Calculated properties

| Compound | Space group | Method | Mean atomic volume [Å³ per atom] |
|---|---|---|---|
| Ga3AlN4 | P3m1 | r²SCAN | 11.2 |
| barium manganese tin antimonide (BaMnSnSb) | Cmcm | MACE-MPA-0 (machine-learned potential) | 29.1 |